Simulation summary

Ba2Al7Ge (space group P-4m2), neutral Al vacancy (site 4 of 5), 40-atom cell, from the pure elements / HSE06 (remark: doubtful: it includes the strain energy of another functional's geometry) / energy of formation 1.2 eV
HfZr3Sb2As2 (space group #156), Zn replacing As (next to 6 Zr), substituted fraction x = 1/8 / r2SCAN / substitution energy E_sub 2.8 eV
calcium silver gallium nitride Ca2AgGaN (space group #11), (001) face, thickness t = 14.7 Å / PBEsol / E_surf 0.6 J/m^2
barium chromium oxide Ba3CrO5 (space group #140) / EV93 / max. atomic spin moment ms 1.735 μ_B